Computed values

Task: estimate the DFT-PBEsol result for the band of the O-C stretch of CH2 bonded to C and O (mixed with the bend of OH bonded to Si; the higher in wavenumber of 2 such; one mode per cell) at the reacting site after the step O-HfCl3* + glycol → O-HfCl2(OCH2CH2OH)* + HCl (earlier: HfCl4 binds at O-H and loses Cl as HCl) on (101) surface of α-cristobalite SiO$_{2}$ with 4.9 Q³ silanols/nm² (simulation cell of 1.6 nm²) (remark: another conformer than in r2SCAN+rVV10; the product may have lower forms).
Answer: d$_{avg}$ of the bonds involved in the stretching mode 1.417 Å